Simulation summary

A Zn atom (bonded to 4 O; 3.82 Å from the defect) at an O vacancy holding one H (charge +1; as H on metal; the missing O was bonded to 1 Ga and 2 Zn; nearest metals Ga at 1.7 Å, Zn at 1.9 Å, Zn at 2.1 Å, Ga at 3.2 Å and Zn at 3.2 Å) in amorphous oxide of Ga and Zn in the atomic ratio 1:5 was studied in HSE06 on r2SCAN geometries (remark: such values missed their lab check; a learned potential made the glass; the sign means little, as η is near 1), where its C_Q(⁶⁷Zn) equals 25.5 MHz. Within DFT-HSE06, Ga_i near the a-Al$_2$O$_3$/a-InGaZn$_4$O$_7$ interface (distance to interface 2 = 4.6 Å, in a-Al$_2$O$_3$, CN(O) = 4 at q = +3, CN(O) = 1 at q = +1) (remark: one site in one model; one charge is only metastable; includes a wider rearrangement of the stack; the defect moves or rebonds away from this site; not converged with the cell's size; its depth differs with its charge; this method missed its lab check; includes rebonding) is found to have an energy of the vertical +2 → +3 charge transition level measured from the valence band edge of amorphous InGaZn$_4$O$_7$ of 0.76 eV, a structural relaxation energy after vertical charging, q = +2 to q = +3 of 4.53 eV and an offset ΔQ of the potential energy minima in the configuration coordinate diagram, +3/+2 of 41.9 amu^½ Å. Within DFT-r2SCAN, Re impurity in CuAl$_2$ (copper dialuminide) (I4/mcm) (chemical potentials bounded by the elemental phases or spontaneous vacancy formation, competing compounds not considered) (remark: this method missed its lab check) is found to have a Cu-rich equilibrium activation enthalpy of diffusion via V_Al, with its most stable site as the zero of energy of 2.42 eV and an equilibrium activation energy for diffusion by the Al vacancy mechanism, relative to its most stable site (Al-rich limit) of 3.38 eV. Within DD-r2SCAN, Li at the Ga position paired with B at the Ga position (LiGa–BGa) in wurtzite gallium(III) nitride (P6$_3$mc) (total spin moment of 1 μB in the +1 charge state and 0 μB in the 0 charge state, with a metastable structure in the +1 charge state) (remark: the same atoms are lower as another defect; such values missed their lab check) is found to have a vertical PL energy, conduction band electron captured by the defect at q = +1 of 2.30 eV and a Franck-Condon photoionization energy for hole release from charge +1 of 1.40 eV. the conversion of [Hg(C$_2$H$_7$NO)(H$_2$O)$_3$]²⁺ to [Hg(C$_2$H$_7$NO)$_2$]²⁺ in water with uptake of one C$_2$H$_7$NO and loss of 3 H$_2$O (ligand, in any protonation state: ethanolamine) was studied in r2SCAN-D4/SMD//B3LYP-D4 with no outer waters (remark: the same calculation in ωB97M-V/SMD missed its lab check; the method's mean absolute error on like measurements is 10.1 log units), where its log10 of the complex formation constant at 25 °C equals 15.5. Within binary-encounter-Bethe (BEB) theory on G0W0 levels//ωB97X-D3(BJ), gaseous GeH2(iPr) (name: dihydrido(isopropyl)germanium) (remark: not checked against measurements) is found to have a total EI cross section (10 eV) of 0.330 Å², a total EI cross section (12 eV) of 0.876 Å², a total EI cross section (15 eV) of 2.50 Å², a total EI cross section (20 eV) of 5.78 Å², a total EI cross section (30 eV) of 10.2 Å² and a total EI cross section (50 eV) of 13.3 Å². Within RPBE//rev-vdW-DF2, the splitting of Mo(PF$_3$)$_5$* into Mo(PF$_3$)$_4$* and PF$_3$* on the Mo$_5$Si$_3$(110) surface with silicon as the outermost layer is found to have an activation barrier relative to the adsorbed reactant of 0.63 eV. Within HSE06 ΔSCF on r2SCAN+rVV10 geometries, a Sn atom (in Br2Sn; bonded to 2 Br, and to 2 O of the surface) of the adsorbed product of the step O-H* + O-SnBr3* → (O)2SnBr2* + HBr (earlier: SnBr4 binds at O-H and loses Br as HBr) on amorphous SiO$_2$ surface with OH at an areal density of 4.1 nm⁻² (adsorbed at an areal density of 0.69/nm²) (remark: not checked against measurements; one small patch, and a learned potential made the glass; the surface is metastable, as it has a lower form; the product may have lower forms) is found to have a Sn 3d5/2 BE shift from Sn with 4 bonded Br neighbors in SnBr$_4$ vapor of -0.16 eV. SiH$_3$CH$_3$ on PtSi(011) (axes b < a < c), Si termination, precovered with 7.6 F per nm² (lateral cell area: 1.58 nm²) was studied in RPBE//rev-vdW-DF2 (remark: the same calculation in rev-vdW-DF2 missed its lab check on clean surfaces; the surface itself rearranges; the layer rearranges into a lower form than its reference; it may split as it lands; the layer has a lower arrangement that the search missed; may include a further rebuilding of the surface), where its energy of adsorption (negative = exothermic) equals 0.26 eV. Within HSE06 on r2SCAN+rVV10 geometries, polar orthorhombic (Pca21) ZrO2 with Al on 3.12% of the cation sites and H on 1.56% of the anion sites (stress-free, one quasi-random Zr31AlO63H cell) (remark: not checked against measurements) is found to have a computed energy gap (counting any defect levels) of 5.31 eV. Within HISS, N at the O position (NO) in HfO$_2$ (hafnia) (Pca2$_1$) (at the O site with 3 Hf neighbors (average distance 2.10 Å), spin moment 1 μB in the +4 charge state and 0 μB in the +3 charge state) (remark: it has rearranged away from the named sites; one charge is never the lowest (negative U); this method missed its lab check) is found to have a charge-state transition level (+4/+3) referenced to the VBM of 1.41 eV and a charge-state transition level (+4/+3) under the CBM of 5.56 eV. A H interstitial paired with Ti at the Al position ($\mathrm{H_{i}}$–$\mathrm{Ti_{Al}}$) in 2H-aluminum nitride (charge +1, spin 1/2, about Cs symmetry, nucleus: Al with 4 N at 1.89 to 1.90 Å, 3.2 Å from the atom with the most spin, mean of 2 alike) was studied in PBEsol on HSE06 geometries (remark: this charge is never the stable one; the isotropic part lacks core polarization), where its isotropic component of the aluminum-27 hyperfine interaction equals 4.44 MHz and its ²⁷Al dipolar hyperfine coupling b (A$_∥$ = a$_{iso}$ + 2b) equals 0.74 MHz. O_i near the a-HfO$_2$/a-InGa$_3$Zn$_2$O$_8$ interface (z = 3.1 Å into a-HfO$_2$ (z = 0 at interface 1), bonding neighbors: q = +2, 1 Hf + 2 O, and q = -2, 4 Hf) was studied in DFT-HSE06 (remark: one site in one model; the defect moves or rebonds away from this site; this method missed its lab check), where its one third of the trace of the 17O hyperfine tensor A, atom with the most spin, charge state +1 equals -53.8 MHz. Within LC-ωPBE-D3(BJ)/SMD//B3LYP-D4, the aqueous cleavage of the B-O bond of BF$_2$-OSi(OH)$_3$ (a cluster model of borosilicate glass) by HF with HCl (3 additional explicit water molecules, 1 M preassociated etchant, associative pathway) (remark: this method missed its lab check) is found to have a Gibbs energy change ΔG for forming the prereaction complex from the separated reactants at 25 °C of 20.1 kJ/mol, a G(first intermediate, adduct) − G(separated reactants) at 25 °C of -29.3 kJ/mol, a G(INT2, adduct) − G(separated reactants) at 25 °C of -22.7 kJ/mol and a G$_{rel}$ of the product complex (25 °C, reference: infinitely separated reactants) of -27.2 kJ/mol. the pre-reaction complex of the gas-phase protolysis Al(CH$_3$O)(CH$_3$)Cl + CH$_3$OH → Al(CH$_3$O)$_2$Cl + CH$_4$ (total electron spin 0) was studied in ωB97X-D3(BJ), where its entropy relative to the separated reactants at 298 K and 1 bar equals -157.7 J/(mol K) and its Σq_Hirshfeld (atoms of reactant 1) equals -0.30 e. the aqueous conversion of [Fe(C5H7O2)(OH)(H2O)3] (octahedral, quintet, ligand bound by 2 carbonyl O) to [Fe(C5H7O2)(OH)(H2O)2] (trigonal bipyramidal, quintet, ligand bound by 2 carbonyl O) (balanced by liquid water; ligand, in any protonation state: acetylacetonate) was studied in ωB97M-V/SMD//B3LYP-D4 with 12 explicit outer waters and a learned potential's vibrations (remark: not checked against measurements; unsure by about 10 kJ/mol), where its standard Gibbs free energy change at 25 °C equals 12.0 kJ/mol.